{"compound": "TaNbCN", "space_group": "Pmma, orthorhombic", "method": "GGA-PBEsol", "average volume per atom [Å3/atom]": 10.7}